Formula & Space group & System & Functional & Remark & Result \\
\hline
AgCuZnSiTe4 & I-4 & temperature: 300 & HSE06 & - & lattice thermal conductivity along c at 300 K by the Boltzmann equation in HSE06 2.92 W/(m K) \\
SiS & Pnma & (011) surface & r²SCAN+rVV10 & - & surface energy 0.21 J/m² \\
Bi₂CaSe₄ & R-3m & - & an optimally tuned hybrid with spin-orbit coupling & - & calculated band gap 0.68 eV \\
Y₂GeP & C2/m & temperature: 300 & HSE06 & - & share of the heat-carrying phonons' scattering that is by four-phonon collisions at 300 K by the Boltzmann equation in HSE06 5.7 %; free path beyond which half of the heat is carried at 300 K by the Boltzmann equation in HSE06 33.2 nm \\
CrSr₅N₅ & C2/m & - & r²SCAN+rVV10 & - & formation energy -1.02 eV per atom \\
Al₂Zn & P-3m1 & (0001)-oriented surface & r2SCAN & - & surface energy 0.80 J/m² \\
RuRb₂O₄ & Pnma & - & r2SCAN & - & formation energy -1.48 eV per atom \\
LuGe₂ & Cmcm & - & PBEsol & - & formation energy -0.64 eV per atom \\
Ca₂SeBr₂ & P-3m1 & - & Boltzmann equation in r²SCAN+rVV10 & - & share of the lattice thermal conductivity that is tunnelling between modes at 300 K by the Boltzmann equation in r2SCAN 2.13 %; ratio of the best direction's lattice thermal conductivity to the worst's at 300 K by the Boltzmann equation in r2SCAN 5.35; lattice thermal conductivity in its worst direction at 300 K by the Boltzmann equation in r2SCAN 1.00 W/(m K); mean width of the phonons, as a share of their frequency, at 300 K by the Boltzmann equation in r2SCAN 1.88 %; mean lattice thermal conductivity in r2SCAN with dispersion forces at 300 K 3.9 W/(m K) \\
AgIn2AsTe2 & I-4m2 & - & r²SCAN+rVV10 with the gap of HSE06, with independent particles & - & film's extinction coefficient k at 365 nm 1.23; film's refractive index n at 365 nm 3.14 \\
GaMgAgTe₃ & Cm & - & Boltzmann equation in r²SCAN & - & share of the lattice thermal conductivity that is tunnelling between modes at 300 K by the Boltzmann equation in r2SCAN 2.66 %; ratio of the best direction's lattice thermal conductivity to the worst's at 300 K by the Boltzmann equation in r2SCAN 1.41; lattice thermal conductivity in its worst direction at 300 K by the Boltzmann equation in r2SCAN 1.91 W/(m K); mean width of the phonons, as a share of their frequency, at 300 K by the Boltzmann equation in r2SCAN 2.46 %; mean lattice thermal conductivity at 300 K by the Boltzmann equation in r2SCAN 2.20 W/(m K); mean lattice thermal conductivity in r2SCAN at 300 K in grains of 20 nm 0.781 W/(m K) \\
ordered Ge₀.₂₅Si₀.₇₅O₂ & Immm & - & r²SCAN, quasi-harmonic to first order & - & mean linear thermal expansion at 300 K by r2SCAN 4.8 10⁻⁶/K; mean linear thermal expansion from 300 to 1000 K by r2SCAN 6.7 10⁻⁶/K; mean Grüneisen parameter at 300 K by r2SCAN 1.34; thermal pressure coefficient at 300 K by r2SCAN 3.96 MPa/K; thermal expansion along a at 300 K by r2SCAN 1.6 10⁻⁶/K; thermal expansion along b at 300 K by r2SCAN 7.3 10⁻⁶/K \\
MgNi4As2 & P42/mnm & - & PBEsol & - & calculated band gap 0.00 eV \\
Mo₂Ta & Fd-3m & - & r²SCAN+rVV10 & - & density 12.27 g/cm³; energy above competing phases 233 meV/atom; cohesive energy 6.73 eV/atom; states at Fermi level 1.00 per eV per atom \\
LaOI & P4/nmm & - & Boltzmann equation in r²SCAN+rVV10 & - & share of the lattice thermal conductivity that is tunnelling between modes at 300 K by the Boltzmann equation in r2SCAN 1.06 %; ratio of the best direction's lattice thermal conductivity to the worst's at 300 K by the Boltzmann equation in r2SCAN 7.40; lattice thermal conductivity in its worst direction at 300 K by the Boltzmann equation in r2SCAN 1.14 W/(m K); mean width of the phonons, as a share of their frequency, at 300 K by the Boltzmann equation in r2SCAN 1.55 %; mean lattice thermal conductivity in r2SCAN with dispersion forces at 300 K 6.02 W/(m K) \\
MgV3O7 & Pnma & temperature: 300, grain: 20 & Boltzmann equation in PET-OMat, on a structure that the potential relaxed and DFT didn't & without scattering by spins & mean lattice thermal conductivity at 300 K by the Boltzmann equation in a learned potential 3.37 W/(m K); lattice thermal conductivity in its best direction at 300 K by the Boltzmann equation in a learned potential 4.28 W/(m K); lattice thermal conductivity in its worst direction at 300 K by the Boltzmann equation in a learned potential 2.52 W/(m K); ratio of the best direction's lattice thermal conductivity to the worst's at 300 K by the Boltzmann equation in a learned potential 1.69; mean lattice thermal conductivity with one isotope of each element at 300 K by the Boltzmann equation in a learned potential 3.38 W/(m K); lattice thermal conductivity along a at 300 K by the Boltzmann equation in a learned potential 2.52 W/(m K) \\